Simulation summary

Calculations on Mg on Si's site next to Si on C's site in 4H-SiC (P63mc) (4H polytype, charge -1, spin 1/2, on the quasi-cubic site of C and the quasi-cubic site of Si, about C3v symmetry, nucleus: C with 4 Si at 1.87 to 1.90 Å, 3.26 Å from the atom with the most spin, mean of 3 alike) with PBEsol on HSE06 geometries yield a ¹³C isotropic hyperfine parameter a_iso of 12.9 MHz, a b(¹³C) (where A∥ = a + 2b) of 2.62 MHz and a net unpaired spin inside the atomic Voronoi polyhedron of 0.027 electrons.
Calculations on Pt_C in cubic diamond (carbon) (charge +1, spin 1/2, about C3v symmetry, nucleus: C with 4 C at 1.49 to 1.56 Å, 4.35 Å from the atom with the most spin, mean of 3 alike) with HSE06 yield a ¹³C isotropic hyperfine parameter a_iso of 8.71 MHz, a b(¹³C) (where A∥ = a + 2b) of 1.75 MHz, a net unpaired spin inside the atomic Voronoi polyhedron of 0.017 electrons, a s-orbital spin population in the atom's PAW sphere of 0.001 electrons and a spin-up minus spin-down p occupation in the atom's PAW sphere of 0.006 electrons.